harmonic transition-state theory on RPBE//rev-vdW-DF2 gives the surface reaction RuF₂_ads → RuF_ads + F_ads on RuAl(110), Al/Ru termination a log10 kf(200 °C) in s⁻¹ of 7.6, a log10 kf(300 °C) in s⁻¹ of 8.6, a log10 kf(400 °C) in s⁻¹ of 9.4 and a log10(k_rev/s⁻¹) at 300 °C, per site at unit coverages of 5.1.
harmonic transition-state theory on r2SCAN+rVV10//rev-vdW-DF2 predicts that NH₃_ad + F_ad → NH₂_ad + HF_ad on HfSi(210) (Si-terminated, b < c < a) (remark: the same calculation in rev-vdW-DF2 missed its lab check on barriers) has a log10 of the forward rate coefficient in s⁻¹ per surface site at 200 °C, for unit coverages of the reactants of -8.0, a log10 of the forward rate coefficient in s⁻¹ per surface site at 300 °C, for unit coverages of the reactants of -4.6, a log10 of the forward rate coefficient in s⁻¹ per surface site at 400 °C, for unit coverages of the reactants of -2.2 and a log10(k_rev/s⁻¹) at 300 °C, per site at unit coverages of 10.2.
harmonic transition-state theory on RPBE//rev-vdW-DF2 gives the reaction Ti(CH3)(Cp)* → Ti(CH3)* + (Cp)* on Si/Ti-terminated Ti5Si3(0001) (remark: the program warned about an electronic state; the saddle has no imaginary mode on a rigid slab) a log10 kf(200 °C) in s⁻¹ of 3.8, a log10 kf(300 °C) in s⁻¹ of 5.4, a log10 kf(400 °C) in s⁻¹ of 6.6 and a log10(k_rev/s⁻¹) at 300 °C, per site at unit coverages of 6.5.
harmonic transition-state theory on optB88-vdW//rev-vdW-DF2 predicts that *CoH(PF₃)₄ → *Co(PF₃)₄ + *H over Co(0001) (remark: the same calculation in rev-vdW-DF2 missed its lab check on barriers; it probably has a faster way to split) has a log10 kf(200 °C) in s⁻¹ of 10.7, a log10 kf(300 °C) in s⁻¹ of 11.1, a log10 kf(400 °C) in s⁻¹ of 11.4, a log10(k_rev/s⁻¹) at 300 °C, per site at unit coverages of 7.0 and a log10 γ at 300 °C, γ = reaction probability per gas-surface collision of -0.3.
harmonic transition-state theory on r2SCAN+rVV10//rev-vdW-DF2 predicts that the H*-assisted removal of one ligand from Ir(acac)2* as Hacac* to leave Ir(acac)* on Ir(100) (Hacac: acetylacetone (enol), acac: acetylacetonate) (remark: the same calculation in rev-vdW-DF2 missed its lab check on barriers; the saddle is only one stage's, and another may be higher; the barrier may be far too high, as the path may not begin at the reactant's lowest pose; DFT didn't follow the whole path; the saddle is mainly another motion than the bond's breaking) has a log10 of the forward rate coefficient in s⁻¹ per surface site at 200 °C, for unit coverages of the reactants of -11.5, a log10 of the forward rate coefficient in s⁻¹ per surface site at 300 °C, for unit coverages of the reactants of -7.3, a log10 of the forward rate coefficient in s⁻¹ per surface site at 400 °C, for unit coverages of the reactants of -4.3 and a log10(k_rev/s⁻¹) at 300 °C, per site at unit coverages of -7.3.
harmonic transition-state theory on RPBE//rev-vdW-DF2 predicts that the reaction Co(acac)3* → Co(CH3C(O)CHC(CH2)O)(acac)2* + H* on Co/Si-terminated CoSi(100) precovered with 20.5 Co per nm² (1.56 nm² cell, acac: acetylacetonate) (remark: may include the slab's own magnetism; may be too fast, as any rise to the separated fragments isn't counted; the reactant is unbound in this method, so this means little) has a log10 kf(200 °C) in s⁻¹ of 12.4, a log10 kf(300 °C) in s⁻¹ of 12.5 and a log10 kf(400 °C) in s⁻¹ of 12.6.
harmonic transition-state theory on optB88-vdW//rev-vdW-DF2 gives the reaction TaCpN* + H* → TaN* + CpH* on N-terminated ε-TaN(10-11) (remark: the same calculation in rev-vdW-DF2 missed its lab check on barriers; the saddle is only one stage's, and another may be higher; DFT didn't follow the whole path) a log10 of the forward rate coefficient in s⁻¹ per surface site at 200 °C, for unit coverages of the reactants of -19.4, a log10 of the forward rate coefficient in s⁻¹ per surface site at 300 °C, for unit coverages of the reactants of -13.8, a log10 of the forward rate coefficient in s⁻¹ per surface site at 400 °C, for unit coverages of the reactants of -9.9 and a log10(k_rev/s⁻¹) at 300 °C, per site at unit coverages of -0.7.
harmonic transition-state theory on RPBE//rev-vdW-DF2 predicts that N₂H₄* → NH₂NH* + H* on Mo(321) precovered with 6.3 Br/nm² (1.11 nm² cell) (remark: the barrier may be too high, as the path starts above the reactants' lowest state) has a log10 kf(200 °C) in s⁻¹ of 6.8, a log10 kf(300 °C) in s⁻¹ of 7.8, a log10 kf(400 °C) in s⁻¹ of 8.6 and a log10(k_rev/s⁻¹) at 300 °C, per site at unit coverages of 0.8.